{"compound": "amorphous Si3N4 with 4.3 NH2 and 4.3 NH per nm²", "system": "SiH3(NSi2H6) adsorbed, 1.16 nm² cell", "method": "rev-vdW-DF2//r²SCAN+rVV10", "remark": "not checked against measurements; one patch of a glass that a learned potential made; the slab has a lower form", "molecular adsorption energy (negative if bound) [eV]": -0.64}